Computed values

| formula | symmetry | case | theory | remark | result |
|---|---|---|---|---|---|
| amorphous In-Ga-O (In:Ga = 1:2) containing one interstitial N₂ molecule | - | at a site beside a void where it rests at charge 0 as an N2 molecule, with N bonded to In at 2.56 Å, and N bonded to no metal, Fermi level at the conduction band minimum, against N2 gas | HSE06 (relaxed in HSE06) | a learned potential made the glass; not checked against measurements; without dispersion; one site in one model | E_f (q = 0) 1.28 eV |
| amorphous InGaZnO_x (In/Ga/Zn molar ratio 1/4/1) | - | 13 O atoms (those within 4 Å of the defect) at an O vacancy holding one H (charge +1; as H on metal; the missing O was bonded to 3 Ga; nearest metals Ga at 1.8 Å, Ga at 2.0 Å, Ga at 2.2 Å, Ga at 3.1 Å and Zn at 3.1 Å) | r²SCAN | not checked against measurements; a learned potential made the glass; without the cell's charged background, about 0.2 eV higher per unit of positive charge | mean initial-state ΔE_B(O 1s) relative to the same atoms with no defect 0.16 eV |
| an adlayer of CH3O on Si-terminated tetragonal WSi2(112) | - | 1.24 nm² cell | r2SCAN+rVV10//rev-vdW-DF2 | not checked against measurements; the surface itself rearranges | average formation energy ΔE_form per adsorbed species at 5.6 adsorbates/nm², with gaseous CH₄, H₂O and H₂ as references -0.25 eV; average formation energy ΔE_form per adsorbed species at 6.4 adsorbates/nm², with gaseous CH₄, H₂O and H₂ as references -0.20 eV; average formation energy ΔE_form per adsorbed species at 7.2 adsorbates/nm², with gaseous CH₄, H₂O and H₂ as references -0.12 eV; average formation energy ΔE_form per adsorbed species at 8.0 adsorbates/nm², with gaseous CH₄, H₂O and H₂ as references -0.05 eV; average formation energy ΔE_form per adsorbed species at 9.6 adsorbates/nm², with gaseous CH₄, H₂O and H₂ as references 0.17 eV |
| GaN (wurtzite), Sc content 25% of cation sites | - | (0001) film at +2% biaxial strain, one quasi-random Ga36Sc12N48 cell, single domain | r2SCAN+rVV10 | not checked against measurements | e33 2.09 C m⁻²; e31 -0.40 C m⁻²; e15 -0.16 C m⁻²; piezoelectric stress constant e31,f of a clamped thin film -1.43 C m⁻² |
| the gas-phase dissociative electron attachment e⁻ + TiMe4 → TiMe3⁻ + CH3 | - | - | ωB97M-V//ωB97X-D3(BJ) | not checked against measurements; a ground state's spin is unsure | thermodynamic energy threshold E_thr at 0 K 2.08 eV |
| wurtzite AlN | - | manganese interstitial migration, path: the lowest for long-range travel within one plane, charge +2 | GGA-PBEsol | the supercell may bias an open shell's anisotropy; not checked against measurements | strain derivative of the migration barrier for biaxial strain in the (001) plane (tensile positive) 87 meV/%; smallest signed change in migration barrier per unit tensile strain over all orientations, uniaxial stress along [100] 28 meV/%; highest change in migration barrier per unit tensile strain over all orientations, uniaxial stress along [100] 35 meV/% |
| gas-phase reaction In(NEt2)3 → In(NHEt)(NEt2)2 + C2H4 | - | - | transition-state theory on CCSD(T)//PBE0-D3(BJ) | not checked against measurements | log10(k∞/s⁻¹) at 200 °C -14.6; log10(k∞/s⁻¹) at 300 °C -9.7; log10(k∞/s⁻¹) at 400 °C -6.2 |
| In-Zn-O in the amorphous phase (In:Zn at. ratio 1:2) | - | O atom (bonded to 2 In and 2 Zn; 3.97 Å from the defect) at interstitial H (charge +1; as a hydroxyl; nearest metals Zn at 2.3 Å, Zn at 2.4 Å, In at 2.4 Å, Zn at 2.4 Å and In at 2.8 Å) | r²SCAN | such values missed their lab check; a learned potential made the glass | nuclear quadrupole coupling constant C_Q of ¹⁷O 3.51 MHz; quadrupole asymmetry parameter η 0.18 |
| isolated slab with 8 metal-atom layers built from bulk P42/nmc ZrO₂ in the (100) orientation | - | indexed on a 3.6 × 3.6 × 5.2 Å cell, with 2 H2O taken up on each face per 37 Å² cell | r2SCAN+rVV10 | not checked against measurements | tensile (+) or compressive (−) surface stress along the cell's 5.20 Å axis -0.90 N/m; diagonal component of the surface stress tensor perpendicular to the 5.20 Å lattice vector (tension taken as positive) 3.07 N/m; shear surface stress along the 5.20 Å cell edge (absolute value) 0.55 N/m |
| Y₂B₃C₂ | Cmmm, No. 65 | r2SCAN structure, axes a < c < b | HSE06 + Boltzmann transport with a constant relaxation time | the same calculation in r2SCAN missed its lab check on Hall coefficients for a constant mean free path; a component's sign depends on the scattering that is assumed | ordinary low-field Hall coefficient R_H for B ∥ a at 295 K (negative for electrons) 0.278 ×10⁻¹⁰ m³/C; ordinary R_H (B ∥ b, B → 0, 295 K) -0.531 ×10⁻¹⁰ m³/C; ordinary part of the weak-field Hall coefficient at 295 K for H//c (R_H < 0 if electron-like) 5.26 ×10⁻¹⁰ m³/C; ordinary Hall effect (OHE) coefficient averaged over orientations at 295 K (weak field, negative for electrons) 1.67 ×10⁻¹⁰ m³/C |
| diamond cubic Si | Fd-3m | interstitial Na, charge +1, no free-carrier scattering, 1e20 defects/cm³ | PBEsol (partly with r2SCAN force constants) + T-matrix and Boltzmann transport | the same calculation in r2SCAN missed its lab check on dopants that give free carriers | lattice thermal conductivity at 300 K with defect scattering from force-constant changes only (defect mass neglected) 101 W/(m K) |
| Ga-Zn-O in the amorphous phase (Ga:Zn at. ratio 1:1) | - | O atom (bonded to 3 Ga; 3.78 Å from the defect) at an O vacancy holding one H (charge -1; as H on metal; the missing O was bonded to 2 Ga and 1 Zn; nearest metals Ga at 1.9 Å, Zn at 1.9 Å, Ga at 2.4 Å, Zn at 3.2 Å and Ga at 3.3 Å) | LAK on r2SCAN geometries | such values missed their lab check; a learned potential made the glass; metals trap two of the electrons, and in HSE06 such forms are almost never as stable as charge +1 | nuclear quadrupole coupling constant C_Q of ¹⁷O 5.69 MHz |
| Si–H oxidation in SiH₂(GeH₃)–H (SiGe model cluster) by HO₂⁻(aq) | - | 3 further explicit waters, etchant at 1 mol/L, multistep oxidation | PBE0-D3(BJ)/SMD//B3LYP-D4 | this method missed its lab check | effective activation Gibbs energy at 25 °C (maximum rise above the lowest preceding minimum, reactants included) 68.8 kJ mol⁻¹; per-bond log10 TST rate (rate in s⁻¹) for 1 M etchant at T = 25 °C 0.7 |
| monoclinic HfO₂ | P2₁/c, No. 14 | nickel-for-hafnium substitution, charge +1, spin 1/2, about C1 symmetry, nucleus: Ni with 6 O at 1.84 to 2.06 Å, part of the defect, 1.95 Å from the atom with the most spin | r2SCAN on HSE06 geometries | transition-metal guests' couplings missed their lab check; a lower, rearranged state exists; the ground state is unsure; the orbital term is left out, and may be large | ⁶¹Ni anisotropic hyperfine interaction constant b (A_∥ = a + 2b) -1.46 MHz |
| RuAl | Pm-3m | in compression along [100], other stresses relaxed | r²SCAN | the structure may change to another form before the highest stress; past the first instability in r2SCAN | ε_trans along [010] at ε_axial = −19.5% 9.2 %; ε_trans along [010] at ε_axial = −20% 9.8 %; ε_trans along [010] at ε_axial = −22% 11.9 %; ε_trans along [010] at ε_axial = −24% 13.9 %; ε_trans along [010] at ε_axial = −26% 15.7 %; ε_trans along [010] at ε_axial = −28% 17.2 % |
| gas-phase reaction Sn(nPr)Cl3 → SnHCl3 + propene | - | - | ωB97M-V//PBE0-D3(BJ) | not checked against measurements | ΔH(298 K) of reaction 124.5 kJ mol⁻¹; Δ_rG (298 K, 1 bar) 77 kJ mol⁻¹; Δ_rG (500 K, 1 bar) 41 kJ mol⁻¹; Δ_rG (700 K, 1 bar) 6 kJ mol⁻¹ |
| the reaction CHCHCCHCHC* → CHCCHCHC* + CH* on Ni(111) | - | - | harmonic transition-state theory on r2SCAN+rVV10//rev-vdW-DF2 | the same calculation in rev-vdW-DF2 missed its lab check on barriers; the barrier may be too low, as DFT didn't follow the whole path | log10 of the forward rate coefficient in s⁻¹ at 200 °C 3.8; log10 of the forward rate coefficient in s⁻¹ at 300 °C 5.4; log10 of the forward rate coefficient in s⁻¹ at 400 °C 6.6; log10 of the reverse rate coefficient in s⁻¹ per surface site at 300 °C, for unit coverages of the reacting species 4.6 |
| Si–C bond cleavage in the SiC or SiCO cluster model SiF₃-CH₂SiH₃ by OH⁻ in aqueous solution | - | 3 further explicit waters, etchant at 1 mol/L, associative path | LC-ωPBE-D3(BJ)/SMD//B3LYP-D4 | this method missed its lab check | effective activation Gibbs energy at 25 °C (maximum rise above the lowest preceding minimum, reactants included) 139.6 kJ mol⁻¹; per-bond log10 TST rate (rate in s⁻¹) for 1 M etchant at T = 25 °C -11.7 |
| reaction Rh(cod)(Cp)* + O* → Rh(cyclo[CCH2CH2CHCHCH2CH2CH])(Cp)* + OH* on Rh(211) | - | cod: 1,5-cyclooctadiene | harmonic transition-state theory on RPBE//rev-vdW-DF2 | - | log10(k_f/s⁻¹) at 200 °C, per site at unit coverages 4.6; log10(k_f/s⁻¹) at 300 °C, per site at unit coverages 6.0; log10(k_f/s⁻¹) at 400 °C, per site at unit coverages 6.9; log10 of the reverse rate coefficient in s⁻¹ per surface site at 300 °C, for unit coverages of the reacting species -11.5 |
| a-Al₂O₃ with an OH site density of 7.2 sites/nm² | - | 1,3-dimethylimidazol-2-ylidene adsorbed, 1.11 nm² cell | transition-state theory on r2SCAN+rVV10 | not checked against measurements; one patch of a glass that a learned potential made; the slab has a lower form | Arrhenius activation energy of molecular desorption at 250 °C 1.74 eV; log10 of the attempt frequency for molecular desorption in s⁻¹ at 250 °C 18.0; log10 of the molecular desorption rate constant in s⁻¹ at 150 °C -2.8; log10 of the molecular desorption rate constant in s⁻¹ at 250 °C 1.2; log10 of the molecular desorption rate constant in s⁻¹ at 350 °C 3.9; log10 of the molecular desorption rate constant in s⁻¹ at 450 °C 5.8 |
| amorphous InGaZnO_x (In/Ga/Zn molar ratio 5/1/6) | - | O atom (bonded to 2 In and 2 Zn at 1.99 to 2.22 Å), defect-free, quenched sample 4 | HSE06 on r2SCAN geometries | such values missed their lab check; a learned potential made the glass | nuclear quadrupole coupling constant C_Q of ¹⁷O 1.48 MHz |
| [1-10](111) symmetric tilt grain boundary in C11b-type MoSi₂ | - | - | RPBE | not checked against measurements | E_GB 1.834 J/m^2 |
| gaseous Sn(tBu)(NMe2)2 | - | name: (tert-butyl)bis(dimethylamido)tin | ωB97X-D3(BJ) | - | lowest integrated Hirshfeld spin density on a dimethylamido (NMe2) ligand 0.13; highest net Hirshfeld spin carried by any one N(CH3)2 ligand 0.14 |
| gaseous VCl2(OEt) | - | name: dichloro(ethoxo)vanadium | ωB97M-V//ωB97X-D3(BJ) | not checked against measurements | adiabatic ionisation energy 8.57 eV |